First-principles data

With r2SCAN+rVV10, we obtain for bulk tetragonal (P4mm) BaTiO3 (at -0.6% biaxial strain in its (001) plane) (remark: not checked against measurements) a calculated energy band gap of 2.24 eV.
With HSE06 on r2SCAN+rVV10 geometries, we obtain for monolayer MoSe2 on monolayer WSe2 in the antiparallel AbA CbC configuration (atomic planes listed from the bottom, A/B/C for anions, layers strained to share one in-plane unit cell) (remark: not checked against measurements) a calculated energy band gap of 1.70 eV.
Calculations on P42/nmc-phase HfO2 (tetragonal) (pinned to the (011) surface mesh of the polar phase at -1% biaxial strain, own lowest-energy film orientation) with HSE06 on r2SCAN+rVV10 geometries (remark: not checked against measurements; the tetragonal cell is distorted, and is tetragonal only on average) yield a calculated energy band gap of 5.80 eV.
Calculations on orthorhombic antipolar Hf0.5Zr0.5O2 (space group No. 61, Pbca) containing yttrium on 6.25% and tantalum on 6.25% of its cation sites (0 GPa, Hf14Zr14Y2Ta2O64 quasirandom supercell, single configuration) with HSE06 on r2SCAN+rVV10 geometries (remark: not checked against measurements) yield a calculated energy band gap (counting any defect levels) of 5.33 eV.